Calculated properties

LDA run on ordered Ba0.5Sr0.5TiO3 (P4/mmm), P4/mmm atomic arrangement with 67% mixed pairs (remark: doubtful: it includes the strain energy of another functional's geometry) finished: E − E(Fm-3m ordering) = -3.551 meV per atom
SCAN run on ordered Ba0.5Sr0.5HfO3 (P4/mmm), P4/mmm atomic arrangement with 67% mixed pairs (remark: doubtful: it includes the strain energy of another functional's geometry) finished: E − E(Fm-3m ordering) = -2.192 meV per atom
MACE-MPA-0 (machine-learned potential) run on Sr2TiSnO6 (P4/mmm), P4/mmm atomic arrangement with 33% mixed pairs finished: E − E(Fm-3m ordering) = 17.39 meV per atom
HSE06 run on Ba2SnPbO6 (P4/mmm), P4/mmm atomic arrangement with 67% mixed pairs (remark: doubtful: it includes the strain energy of another functional's geometry) finished: E − E(Fm-3m ordering) = 3.401 meV per atom
PBEsol run on ordered Ca3Sn0.5Ge0.5O (P4/mmm), P4/mmm atomic arrangement with 33% mixed pairs finished: E − E(Fm-3m ordering) = -3.147 meV per atom
PBEsol+D3 run on Cs2NaBiI6 (P4/mmm), P4/mmm atomic arrangement with 33% mixed pairs (remark: doubtful: it includes the strain energy of another functional's geometry) finished: E − E(Fm-3m ordering) = 67.76 meV per atom